DFT results

rhombohedral Rh4Bi3PS4 (R3) was studied in LDA (remark: doubtful: it includes the strain energy of another functional's geometry), where its mixing enthalpy with respect to P213 RhBiS and P213 RhPS equals 70.83 meV per atom.